First-principles data

Formula, Symmetry, Functional, Result
Zn4KAs3, P4/mmm, MS1, volume per atom 22 Å³ per atom
Hf3Sn3C4Ge2, Pmm2, BEEF-vdW, density of states within about 0.4 eV of the Fermi energy 0.294 states/eV per atom
GaLaB2O6, R-3, SevenNet-0 (machine-learned potential), volume per atom 11 Å³ per atom
SrCF, C2/m, SevenNet-l3i5 (machine-learned potential), bulk modulus 46 GPa